When the reaction NbCp(CO)4* → Nb(cyclo[CCHCHCHCH])(CO)4* + H* on Si-terminated NbSi2(10-12) precovered with 15.6 Nb per nm² (2.05 nm² cell) is calculated with RPBE//rev-vdW-DF2 (remark: the barrier may be too high, as the path starts above the reactants' lowest state), the TS energy vs. gas-phase reactant is -3.39 eV.
When wurtzite GaN doped with 4.17% Yb on the cation sites (fully relaxed Ga46Yb2N48 supercell, one special quasi-random structure) is calculated with r2SCAN+rVV10 (remark: not checked against measurements), the thickness-mode electromechanical coupling coefficient kt² is 2.2 %.
When an isolated pair of neutral Cu and Pd atoms (lowest electronic state found, head-on collision, by centre-of-mass energy) is calculated with scalar-relativistic CCSD(T) (remark: not checked against measurements), the minimum interatomic separation R_min in a collision at 10 eV is 1.533 Å and the minimum interatomic separation R_min in a collision at 100 eV is 1.064 Å.
When the Ga-N pair (Ga_i–N_O) in β-Ga2O3 in C2/m (q = 0, 3-fold coordinated O site, host O–Ga bond lengths 1.84–1.94 Å) is calculated with r2SCAN, the mean Bader charge on 2 O atoms at 3.1 Å from the defect centre is -1.30 e, the net atomic charge from Bader analysis for one Ga atom 3.2 Å from the center of the defect is 1.33 e, the net atomic charge from Bader analysis for one O atom 3.5 Å from the center of the defect is -1.29 e, the mean Bader charge on 2 O atoms at 3.8 Å from the defect centre is -1.30 e, the mean Bader charge on 2 O atoms at 4.1 Å from the defect centre is -1.29 e and the net atomic charge from Bader analysis for one O atom 4.7 Å from the center of the defect is -1.29 e.
When Ti-site Zr in amorphous Ti42C17N41 (arithmetic mean over sites) is calculated with PBEsol on r2SCAN geometries (remark: not checked against measurements; a learned potential made the glass; sites were chosen for an easy hop of the host's atom), the vacancy-mediated migration barrier into an adjacent Ti vacancy is 1.01 eV.
When an O atom (bonded to 1 Ga and 3 Zn; 3.74 Å from the defect) at an O vacancy (charge +2; the missing O was bonded to 1 In, 1 Ga and 1 Zn; nearest metals In at 1.8 Å, Zn at 2.1 Å, Ga at 2.5 Å, Zn at 2.8 Å and Zn at 3.1 Å) in amorphous InGaZnO4 with a low mass density of 5.24 g cm⁻³ is calculated with LAK on r2SCAN geometries (remark: such values missed their lab check; a learned potential made the glass; includes a lasting rearrangement of the glass), the C_Q (e²qQ/h) of ¹⁷O is 1.65 MHz.
We ran RPBE on rescaled r2SCAN geometries on an unsupported (111) film with a thickness of 0.18 nm, made of Mo in Im-3m (thickness of 2 atomic planes) and found that its maximum atomic magnetic moment is 2.39 μB, its lowest signed atom-resolved magnetic moment (positive along the largest moment) is -2.39 μB and its net total of the atom-resolved magnetic moments (2-atom cell) is 0.00 μB.
We ran r2SCAN + Landauer transport on the C11b MoSi2(110) / 2.8 N atoms per nm² / C11b MoSi2(110) junction (listed from the bottom up, close-packed rows parallel) (remark: this method missed its lab check on sharp joins of pure metals; an idealized interface; sensitive to the cell, as the crystal has few channels) and found that its specific resistance is 2.55 fΩ m², its average electron reflection coefficient is 22.3 % and its ballistic Landauer conductance per unit area is 0.08726 ×10¹⁵ S/m².
We ran DD-PBE0 on H interstitial defect in amorphous In2O3 (sample #4 (180 atoms), Fermi level at the CBM, relative to ½H2) (remark: a learned potential made the glass; not checked against measurements; includes a lasting rearrangement of the glass) and found that its formation energy of a hydroxyl with two nearby trapped electrons at the most stable site in charge state -1 is -0.26 eV.
We ran LAK ΔSCF on r2SCAN geometries on the mean line of the regular O atoms 3 to 5.5 Å from the metal in the amorphous HfO2 in a stack of metal-insulator-metal structure with Pt(111) electrodes and an amorphous HfO2 dielectric (remark: one small model of the interface; the stack has a lower, rebuilt form; the oxide's binding energies are probably too high) and found that its O 1s core-level binding energy referenced to EF and calibrated against one experimental peak is 529.60 eV.
We ran transition-state theory on optB88-vdW//r2SCAN+rVV10 on H2O adsorbed on a full inhibitor layer of aniline (bound by aniline + OH* → C6H6N* + H2O; 3.9 per nm²) on OH-terminated amorphous Ta2O5 (4.7 OH nm⁻²) (1.27 nm² periodic slab model) (remark: r2SCAN+rVV10 missed its lab check on layers' densities and losses; one patch of a glass that a learned potential made; the slab has a lower form) and found that its kB T² d ln k_des/dT for molecular desorption at 250 °C is 0.73 eV, its common logarithm of k_des in s⁻¹ for the molecularly adsorbed species leaving intact at 150 °C is 7.4, its common logarithm of k_des in s⁻¹ for the molecularly adsorbed species leaving intact at 250 °C is 9.1, its common logarithm of k_des in s⁻¹ for the molecularly adsorbed species leaving intact at 350 °C is 10.2 and its common logarithm of k_des in s⁻¹ for the molecularly adsorbed species leaving intact at 450 °C is 11.0.
We ran LAK on orthorhombic Cu3Ge (a < b setting) (remark: not checked against measurements) and found that its combined area of the spin-up and spin-down Fermi surfaces is 32.2 Å⁻², its mean Fermi velocity vF is 9.78 ×10⁵ m/s and its density of states at the Fermi level is 0.259 states/(eV atom).